Calculated properties

Compound	Symmetry	Case	Method	Remark	Result
zinc-blende SiGe	#216	Au on the Si site, atomically ordered alloy, net magnetization 0 μB/cell (q = -1), 1 μB/cell (q = -2)	r²SCAN	the spin is unsure; the same atoms are lower as another defect; one charge would lose its carrier to a band; this method missed its lab check	transition level above valence band (-1/-2) 0.79 eV; transition level below conduction band (-1/-2) -0.02 eV
diamond (C)	-	Pd at a substitutional site, total magnetization (μB): 2 for q = 0, 3 for q = -1	r²SCAN	the spin is unsure; this method missed its lab check	transition level above valence band (0/-1) 3.00 eV; transition level below conduction band (0/-1) 1.36 eV